Q: What does r2SCAN give for Sr2YPaO6 [Fm-3m] (remark: or more)?
A: The m*e along the lightest axis is 50 m₀ and the maximum directional electron effective mass is 50 m₀.